DFT results

| compound | symmetry | case | functional | remark | result |
|---|---|---|---|---|---|
| cubic iridium (Ir) | Fm-3m | substitutional Zn on the Ir site at the (111) intrinsic stacking fault | PBEsol on r2SCAN geometries | not checked against measurements | E_seg at the site nearest the fault plane, negative for binding -0.310 eV |
| OH⁻-mediated Ge–O cleavage of GeF3-OSiH3, a cluster model of oxidized SiGe, in aqueous solution | - | 3 further explicit waters, etchant at 1 mol/L, associative path | ωB97M-V/SMD//B3LYP-D4 | this method missed its lab check | relative Gibbs energy of the pre-reactive complex (25 °C, separated reactants as zero) 38.5 kJ mol⁻¹; relative Gibbs energy of intermediate 1 (adduct, 25 °C, separated reactants = 0) -120.9 kJ mol⁻¹; ΔG‡(TS2) with respect to the separated reactants for Ge–O bond formation at 25 °C -109.3 kJ mol⁻¹; relative free energy at 25 °C of the adduct formed as the second intermediate, with the sum of the isolated reactants set to zero -123.9 kJ mol⁻¹; free energy at 25 °C of the third activated complex (2 hydrogen transfers) with the separated reactants taken as zero -91.0 kJ mol⁻¹; Gibbs free energy of the third intermediate (adduct) relative to the separated reactants at 25 °C -106.3 kJ mol⁻¹ |